Calculated properties

We ran DD-PBE0 on HSE06 geometries on C_O–Ga_Al in α-alumina [R3̄c] (charge +3, spin 1/2, about C1 symmetry, nucleus: Al with 5 O at 1.76 to 2.08 Å and 1 C at 2.16 Å, 2.16 Å from the atom with the most spin) and found that its quadrupole coupling eQVzz/h of ²⁷Al is 6.08 MHz and its net spin on the atom (in its Voronoi cell) is 0.037 electrons. We ran r2SCAN on HSE06 geometries on Hf_Al–Mg_Al in 2H-aluminum nitride (charge -1, spin 1/2, about Cs symmetry, nucleus: Al with 4 N at 1.87 to 1.90 Å, 5.27 Å from the atom with the most spin) and found that its quadrupole coupling eQVzz/h of ²⁷Al is 2.15 MHz and its net spin on the atom (in its Voronoi cell) is 0.009 electrons.